DFT results

[transition-state theory on r2SCAN+rVV10] clean Pt(111), reaction C4H7O* + H2 → butanal + H* at a full inhibitor layer of butanal (bound by butanal → C4H7O* + ½ H2; 5.4 per nm²), 1.67 nm² supercell, gas pressure 10 Pa (remark: this method missed its lab check on layers' densities and losses; a barrierless path may exist; a higher saddle may lie on the way; an unconfirmed saddle; the loss may only thin the layer): log₁₀ of the net reaction rate per surface site (s⁻¹) at 150 °C, side reactions ignored = -3.1, log₁₀ of the net reaction rate per surface site (s⁻¹) at 250 °C, side reactions ignored = -2.0, log₁₀ of the net reaction rate per surface site (s⁻¹) at 350 °C, side reactions ignored = -1.3, log₁₀ of the net reaction rate per surface site (s⁻¹) at 450 °C, side reactions ignored = -0.7
[transition-state theory on ωB97M-V//r2SCAN+rVV10] AlN(0001) with 0.75 ML NH₂ and 0.25 ML NH₃ on the surface Al atoms, after the reaction N-H* + MoOCl₄ → N-MoOCl₃* + HCl, reaction MoOCl3* + H2 → MoHOCl2* + HCl, 1.00 nm² supercell, gas pressure 10 Pa (remark: not checked against measurements; the polar slab has an unscreened field; the precursor's own reaction is doubtful): decadic logarithm of the rate coefficient in s⁻¹ for reaction out of the adsorbed state at 250 °C = -0.4, log10 of the backward rate constant (s⁻¹) at 250 °C = 6.5, Arrhenius activation energy for desorption of the gaseous product at 250 °C = 0.22 eV, 250 °C desorption rate constant of the gaseous product, as log10(k/s⁻¹) = 13.0, lg of the reactive collision probability at the surface at 250 °C = -12.8
[RPBE//r2SCAN+rVV10] θ-TaN(0001), with a full layer of NH in the places of the next N, reaction N-H* + MoF6 → N-MoF5* + HF, supercell area of 0.89 nm² (remark: r2SCAN+rVV10 missed its lab check on barriers; includes a rearrangement of the surface; its electronic state is in doubt): ΔE‡ (from the adsorbed state) = 2.23 eV
[transition-state theory on r2SCAN+rVV10] (2×2) oxygen-covered Ru(0001) surface (¼ ML in threefold hcp sites), reaction MoO2Cl2 → MoO2Cl* + Cl* at a full inhibitor layer of (dimethylamino)trimethylsilane (bound by SiMe3(NMe2) → SiC3H9* + C2H6N*; 1.1 per nm²), less one molecule per cell,, 1.76 nm² supercell, gas pressure 10 Pa (remark: not checked against measurements; an upper limit; with estimated vibrations): log₁₀ of the net reaction rate per surface site (s⁻¹) at 250 °C, side reactions ignored = 4.2, log₁₀ of the net reaction rate per surface site (s⁻¹) at 400 °C, side reactions ignored = 4.2, log₁₀ of the net reaction rate per surface site (s⁻¹) at 550 °C, side reactions ignored = 4.1
[transition-state theory on optB88-vdW//r2SCAN+rVV10] bare W(110), reaction ZrCp(NMe2)3 → Zr(C5H5)(NMe2)2* + NMe2* (ZrCp(NMe2)3 = (cyclopentadienyl)tris(dimethylamido)zirconium) at a full inhibitor layer of butanethiol (bound by BuSH → C4H9S* + ½ H2; 6.1 per nm²), less one molecule per cell,, 1.48 nm² cell, gas at 10 Pa (remark: not checked against measurements; a surface atom is drawn up, over an unknown barrier; from a constrained structure, not a true saddle; the final products' energy is unknown; the reference layer relaxed to a lower form; with estimated vibrations): log₁₀ of the net reaction rate per surface site (s⁻¹) at 150 °C, side reactions ignored = -73.9, log₁₀ of the net reaction rate per surface site (s⁻¹) at 250 °C, side reactions ignored = -61.1, log₁₀ of the net reaction rate per surface site (s⁻¹) at 350 °C, side reactions ignored = -52.3
[transition-state theory on optB88-vdW//r2SCAN+rVV10] aminated m-HfO₂(001) (3.8 μ-NH₂ and 3.8 μ-OH per nm²), tetrakis(dimethylamido)hafnium adsorbed, supercell area of 1.06 nm² (remark: not checked against measurements; crowded by its periodic images; the slab has a lower form): Arrhenius activation energy for molecular desorption (250 °C) = 1.23 eV, log10 of the molecular desorption rate constant in s⁻¹ at 150 °C = 9.2, log10 of the molecular desorption rate constant in s⁻¹ at 250 °C = 12.1
[optB88-vdW//r2SCAN+rVV10] Ge(100)-p(2×2) (bare surface, buckled dimers), reaction Ge2H6 → GeH3* + GeH3*, supercell area of 1.28 nm² (remark: not checked against measurements): energy of the adsorbed products relative to the separated reactants = -1.71 eV
[rev-vdW-DF2//r2SCAN+rVV10] amorphous Si₃N₄ with 4.3×10¹⁴ cm⁻² NH₂ and 4.3×10¹⁴ cm⁻² NH, reaction N-H* + Ru(tmm)(CO)3 → N-Ru(CO)3(tmm·H)* (Ru(tmm)(CO)3 = tricarbonyl(trimethylenemethane)ruthenium) at a full inhibitor layer of 1,2-ethanedithiol (bound by ethanedithiol + NH2* → C2H5S2* + NH3; 3.4 per nm²), supercell area of 1.16 nm² (remark: not checked against measurements; from a constrained structure, not a true saddle; its edge-sharing tetrahedra may be unusually reactive; one patch of a glass that a learned potential made; the reference layer relaxed to a lower form; the slab has a lower form; the true top may be higher): energy of the transition state with respect to the separated reactants = 1.90 eV, transition-state energy difference between the inhibited and uninhibited surfaces (inhibited − uninhibited, each at its best site) = 1.51 eV
[r2SCAN+rVV10] bare TiN(100), reaction Si2Cl6 → Si(SiCl3)Cl2* + Cl* at a full inhibitor layer of butanethiol (bound by BuSH → C4H9S* + ½ H2; 5.6 per nm²), 1.78 nm² cell (remark: not checked against measurements; from a constrained structure, not a true saddle; the reference layer relaxed to a lower form): energy of the transition state with respect to the separated reactants = 3.48 eV, ΔE‡ (from the adsorbed state) = 3.84 eV, transition-state energy difference between the inhibited and uninhibited surfaces (inhibited − uninhibited, each at its best site) = 6.42 eV
[optB88-vdW//r2SCAN+rVV10] clean Ir(111), reaction [C4H9S]* + HfCl4 → Cl* + [C4H9S]HfCl3 at a full inhibitor layer of butanethiol (bound by BuSH → C4H9S* + ½ H2; 5.7 per nm²), supercell area of 1.59 nm² (remark: not checked against measurements; the top may be a constrained point on the way into the layer): energy of the transition state with respect to the separated reactants = 2.60 eV
[transition-state theory on optB88-vdW//r2SCAN+rVV10] disordered RuO2 layer on Ru(0001), with 3.8 OH per nm² (a model of ruthenium's native oxide), carrying the product of O-H* + MoO2Br2 → O-MoO2Br* + HBr, H2 adsorbed, 1.57 nm² supercell, gas pressure 10 Pa (remark: not checked against measurements; its electronic state is in doubt; one patch of a glass that a learned potential made): lg θ_eq for molecular adsorption at 250 °C, with no reactions considered = -7.3
[transition-state theory on optB88-vdW//r2SCAN+rVV10] clean Cu(110), reaction Hf(NMe2)4 → Hf(NMe2)3* + NMe2* (Hf(NMe2)4 = tetrakis(dimethylamido)hafnium) at a full inhibitor layer of aniline (bound by aniline → C6H6N* + ½ H2; 3.7 per nm²), less one molecule per cell,, 1.08 nm² supercell, gas pressure 10 Pa (remark: not checked against measurements; with estimated vibrations): decadic logarithm of the rate coefficient in s⁻¹ for reaction out of the adsorbed state at 250 °C = 3.9
[optB88-vdW//r2SCAN+rVV10] a-Ta₂O₅:OH (4.7 per nm²) with Mo(cht)(CO)₂* from the Mo(cht)(CO)₃ → Mo(cht)(CO)₂* + CO step, H2 adsorbed, supercell area of 1.27 nm² (remark: not checked against measurements; one patch of a glass that a learned potential made; the slab has a lower form): molecular ΔE_ads (negative for binding) = -0.13 eV
[rev-vdW-DF2//r2SCAN+rVV10] GaN(0001) slab in which three of every four top gallium atoms carry OH and the fourth carries H₂O, reaction O-H* + MoO2Cl2 → O-MoOCl2(OH)*, supercell area of 1.05 nm² (remark: not checked against measurements; other bonds change too; the polar slab has an unscreened field; the slab has a lower form): energy of the adsorbed products relative to the separated reactants = -0.68 eV
[transition-state theory on HSE06-D3(BJ)//r2SCAN+rVV10] OH/H-terminated Si₀.₅Ge₀.₅(100) (Si-OH and Ge-H on every dimer, alternating from side to side along the row), reaction Mo(CO)6 → Mo(CO)5* + CO, 1.22 nm² supercell, gas pressure 10 Pa (remark: r2SCAN+rVV10 missed its lab check on sticking probabilities; one random arrangement of the alloy): Arrhenius activation energy E_a with the adsorbed state as initial state, T = 250 °C = 1.30 eV, decadic logarithm of the rate coefficient in s⁻¹ for reaction out of the adsorbed state at 250 °C = 0.2, log10 of the backward rate constant (s⁻¹) at 250 °C = 7.5, lg of the reactive collision probability at the surface at 250 °C = -11.2
[transition-state theory on r2SCAN+rVV10] clean Mo(110), reaction [C4H9S]* + Al(iBu)3 → iBu* + [C4H9S]Al(iBu)2 (Al(iBu)3 = triisobutylaluminium) at a full inhibitor layer of butanethiol (bound by BuSH → C4H9S* + ½ H2; 5.9 per nm²), less one molecule per cell,, 1.54 nm² supercell, gas pressure 10 Pa (remark: not checked against measurements; a structure isn't fully relaxed; from a constrained structure, not a true saddle; the final products' energy is unknown; with estimated vibrations): log₁₀ of the net reaction rate per surface site (s⁻¹) at 150 °C, side reactions ignored = -44.1, log₁₀ of the net reaction rate per surface site (s⁻¹) at 250 °C, side reactions ignored = -36.4, log₁₀ of the net reaction rate per surface site (s⁻¹) at 350 °C, side reactions ignored = -31.1
[rev-vdW-DF2//r2SCAN+rVV10] (101) surface of α-cristobalite SiO₂ with 4.9 single Si-OH groups per nm², reaction Mo(PhEt)2 → Mo(PhEt)* + PhEt (Mo(PhEt)2 = bis(ethylbenzene)molybdenum), supercell area of 1.63 nm² (remark: not checked against measurements): ΔE, separated reactants → separated products = 2.36 eV
[transition-state theory on optB88-vdW//r2SCAN+rVV10] a-Al₂O₃ (7.2 OH/nm²), reaction O-H* + InMe3 → O-InMe2* + CH4 (InMe3 = trimethylindium) at a full inhibitor layer of (dimethylamino)trimethylsilane (bound by SiMe3(NMe2) + H* → SiC3H9* + C2H7N; 2.7 per nm²), 1.11 nm² supercell, gas pressure 10 Pa (remark: not checked against measurements; one patch of a glass that a learned potential made; the separated products may be too high; the slab has a lower form; with estimated vibrations): Arrhenius activation energy for desorption of the gaseous product at 250 °C = 0.27 eV, 250 °C desorption rate constant of the gaseous product, as log10(k/s⁻¹) = 12.1
[transition-state theory on r2SCAN+rVV10] native oxide of Co metal (wurtzite CoO(0001) model, 5.7 bridging OH groups per nm²), reaction Ru(tmm)(CO)3 → C7H5O3Ru* + H* (by C-H scission, and then H2O leaves to the gas; Ru(tmm)(CO)3 = tricarbonyl(trimethylenemethane)ruthenium) at a full inhibitor layer of (dimethylamino)trimethylsilane (bound by SiMe3(NMe2) + H* → SiC3H9* + C2H7N; 2.8 per nm²), less one molecule per cell,, 1.40 nm² supercell, gas pressure 10 Pa (remark: not checked against measurements; with estimated vibrations): log₁₀ of the net reaction rate per surface site (s⁻¹) at 150 °C, side reactions ignored = -7.3, log₁₀ of the net reaction rate per surface site (s⁻¹) at 250 °C, side reactions ignored = -5.5, log₁₀ of the net reaction rate per surface site (s⁻¹) at 350 °C, side reactions ignored = -4.6
[transition-state theory on r2SCAN+rVV10 (no better than guessing on published processes)] θ-TaN(0001), with a full layer of NH in the places of the next N versus amorphous HfO2 with 6.7 OH per nm², initial uptake of tetrakis(dimethylamido)hafnium with no inhibitor, precursor gas at 10 Pa (remark: this method missed its lab check on sticking probabilities; first steps on ideal surfaces, not a film's selectivity; one patch of a glass that a learned potential made; this approach missed its lab check on selectivity): common logarithm of the uptake-rate ratio NH-covered TaN/HfO₂ at 150 °C = -7.1, common logarithm of the uptake-rate ratio NH-covered TaN/HfO₂ at 250 °C = -7.9, common logarithm of the uptake-rate ratio NH-covered TaN/HfO₂ at 350 °C = -8.4
[transition-state theory on optB88-vdW//r2SCAN+rVV10 (no better than guessing on published processes)] adsorbate-free TiN(100) paired with non-crystalline HfO₂ bearing 6.7 OH per square nanometre, initial uptake of tris(cyclopentadienyl)lanthanum with no inhibitor, precursor gas at 10 Pa (remark: r2SCAN+rVV10 missed its lab check on sticking probabilities; first steps on ideal surfaces, not a film's selectivity; one patch of a glass that a learned potential made; the limits are for a further step that takes 1 s or no time; this approach missed its lab check on selectivity; uptake on TiN(100) may be too high): log₁₀ of uptake rate on TiN(100) over HfO₂ (lower limit, 150 °C) = -2.8, log₁₀ of uptake rate on TiN(100) over HfO₂ (lower limit, 250 °C) = -3.2, log₁₀ of uptake rate on TiN(100) over HfO₂ (lower limit, 350 °C) = -3.4, upper limit of log10 of the uptake rate on TiN(100) over that on HfO₂ at 150 °C = 0.0, upper limit of log10 of the uptake rate on TiN(100) over that on HfO₂ at 250 °C = 0.0, upper limit of log10 of the uptake rate on TiN(100) over that on HfO₂ at 350 °C = 0.0
[transition-state theory on HSE06-D3(BJ)//r2SCAN+rVV10] amorphous TiO₂ with 4.1 OH per nm² after the reaction O-H* + Ru(C₆H₆)(chd) → O-Ru(C₆H₆)(chd·H)*, reaction Ru(C6H6)(chd·H)* + H2 → RuH(C6H6)(chd·H)* + H* (with that H on an atom that held the fragment), 1.46 nm² supercell, gas pressure 10 Pa (remark: not checked against measurements; a lower path may exist; one patch of a glass that a learned potential made; with estimated vibrations): decadic logarithm of the rate coefficient in s⁻¹ for reaction out of the adsorbed state at 250 °C = 2.3
[transition-state theory on HSE06-D3(BJ)//r2SCAN+rVV10] hydroxylated wurtzite ZnO(0001) (5.6 bridging OH/nm²), reaction O-[C3H9Si]* + Ru(EtCp)2 → O-Ru(EtCp)* + [C3H9Si]EtCp (Ru(EtCp)2 = bis(ethylcyclopentadienyl)ruthenium) at a full inhibitor layer of (dimethylamino)trimethylsilane (bound by SiMe3(NMe2) + H* → SiC3H9* + C2H7N; 2.8 per nm²), 1.44 nm² supercell, gas pressure 10 Pa (remark: not checked against measurements; from a constrained structure, not a true saddle; the final products' energy is unknown; the polar slab has an unscreened field; with estimated vibrations): log₁₀ of the net reaction rate per surface site (s⁻¹) at 150 °C, side reactions ignored = -70.7, log₁₀ of the net reaction rate per surface site (s⁻¹) at 250 °C, side reactions ignored = -57.4, log₁₀ of the net reaction rate per surface site (s⁻¹) at 350 °C, side reactions ignored = -48.3
[transition-state theory on optB88-vdW//r2SCAN+rVV10] amorphous WO₃ slab with a surface OH density of 4.1 per nm², modeling the native oxide on tungsten, reaction [C4H9O3P]H* + MoO2Cl2 → [C4H9O3P]MoO2Cl* + HCl at a full inhibitor layer of butylphosphonic acid (bound by BuPO3H2 + OH* → PC4H10O3* + H2O; 1.4 per nm²), less one molecule per cell,, 1.46 nm² supercell, gas pressure 10 Pa (remark: not checked against measurements; a chelated product may be lower; a lower path may exist; from a constrained structure, not a true saddle; one patch of a glass that a learned potential made; the products lie above the transition state; the separated products may be too high; with estimated vibrations): log₁₀ of the net reaction rate per surface site (s⁻¹) at 250 °C, side reactions ignored = -0.8, log₁₀ of the net reaction rate per surface site (s⁻¹) at 400 °C, side reactions ignored = -0.1, log₁₀ of the net reaction rate per surface site (s⁻¹) at 550 °C, side reactions ignored = 0.2